Simulation summary

gas-phase abstraction Cu(P(CH3)3)(acac) + Cl → Cu(P(CH2)(CH3)2)(acac) + HCl, acac: acetylacetonate / PBE0-D3(BJ)//ωB97X-D3(BJ) (remark: the same calculation in ωB97M-V missed its lab check on transition metals' reaction enthalpies) / molar reaction enthalpy Δ_rH at T = 298 K: -24.3 kJ mol⁻¹
vapor-phase ligand metathesis of TaH2(CH3)Cl2 with AlH3 giving TaH3Cl2 and AlH2(CH3) / ωB97M-V//ωB97X-D3(BJ) (remark: not checked against measurements) / molar reaction enthalpy Δ_rH at T = 298 K: -8.5 kJ mol⁻¹ / reaction Gibbs energy Δ_rG at 100 °C and 1 bar: -18.3 kJ mol⁻¹ / reaction Gibbs energy Δ_rG at 200 °C and 1 bar: -21.1 kJ mol⁻¹ / reaction Gibbs energy Δ_rG at 300 °C and 1 bar: -24.0 kJ mol⁻¹ / reaction Gibbs energy Δ_rG at 400 °C and 1 bar: -26.8 kJ mol⁻¹
the gas-phase protolysis VOCl3 + HCOOH → VO(HCOO)Cl2 + HCl / PBE0-D3(BJ)//ωB97X-D3(BJ) (remark: the same calculation in ωB97M-V missed its lab check on transition metals' reaction enthalpies) / molar reaction enthalpy Δ_rH at T = 298 K: 27.7 kJ mol⁻¹
vapor-phase ligand metathesis of In(C2H5)2(CH3) with Zn(C2H5)2 giving In(C2H5)3 and Zn(C2H5)(CH3) / ωB97M-V//ωB97X-D3(BJ) (remark: not checked against measurements) / molar reaction enthalpy Δ_rH at T = 298 K: -4.6 kJ mol⁻¹ / reaction Gibbs energy Δ_rG at 100 °C and 1 bar: -3.5 kJ mol⁻¹ / reaction Gibbs energy Δ_rG at 200 °C and 1 bar: -3.1 kJ mol⁻¹ / reaction Gibbs energy Δ_rG at 300 °C and 1 bar: -2.8 kJ mol⁻¹ / reaction Gibbs energy Δ_rG at 400 °C and 1 bar: -2.4 kJ mol⁻¹